| compound | symmetry | method | remark | result |
|---|---|---|---|---|
| LuBS₃ | C2/m | r2SCAN+D3(BJ)-ATM+SOC | - | direction-averaged hole mass mh (harmonic mean) 0.722 m₀ |
| ordered W₀.₂₅Mo₀.₇₅S₂ | P6̄m2 | DFT (LDA) | - | direction-averaged hole mass mh (harmonic mean) 0.671 m₀; polycrystalline shear modulus in the Voigt-Reuss-Hill approximation 49.97 GPa; Hill Young's modulus EH 119.9 GPa; single-crystal elastic constant C11 250.3 GPa; single-crystal elastic constant C12 59.55 GPa |
| ordered MgSe₀.₂Te₀.₈ | I4̄m2 | PBEsol+D3(BJ) | - | direction-averaged hole mass mh (harmonic mean) 0.482 m₀; polycrystalline shear modulus in the Voigt-Reuss-Hill approximation 12.09 GPa; Hill Young's modulus EH 33.09 GPa; single-crystal elastic constant C11 62.17 GPa; single-crystal elastic constant C12 28.57 GPa |
| Be₃Cd₂S₃Se₂ | Imm2 | HSEsol | doubtful | direction-averaged hole mass mh (harmonic mean) 0.447 m₀ |
| Zr₂FeLiO₆ | R3 | vdW-DF-cx+U | doubtful | direction-averaged hole mass mh (harmonic mean) 2.080 m₀ |
| PtCaBr₆ | R3̄ | hybrid DFT (HSE06) | doubtful | direction-averaged hole mass mh (harmonic mean) 2.108 m₀ |
| ordered Ga₀.₂Al₀.₈N | I4̄ | DFT (r2SCAN) | doubtful | direction-averaged hole mass mh (harmonic mean) 0.645 m₀ |
| Ga2S2Te | Cc | DFT (r2SCAN) | - | direction-averaged hole mass mh (harmonic mean) 0.671 m₀ |
| Ca2Ga4SO7 | R3m | DFT (r2SCAN) | - | direction-averaged hole mass mh (harmonic mean) 0.878 m₀ |
| GaAcCaO₄ | I4mm | r2SCAN+D3(BJ) | doubtful | direction-averaged hole mass mh (harmonic mean) 1.204 m₀ |
| Ag3SbTe3 | R3c | mTASK | - | direction-averaged hole mass mh (harmonic mean) 0.512 m₀ |
| NaLi2SeCl | I4mm | LAK | - | direction-averaged hole mass mh (harmonic mean) 1.166 m₀ |